DFT results

Compound; Space group; Case; Theory; Remark; Apparent carrier density from the size of the mean Hall coefficient at 295 K [×10²² cm⁻³]; Hall mobility at 295 K per nm of mean free path [cm²/(V s)]
SnRhY; P-62m; r2SCAN structure; r2SCAN + Boltzmann transport with a constant mean free path; "this method missed its lab check; so anisotropic that a polycrystal's value can lie far from the mean"; 1.73; 1.78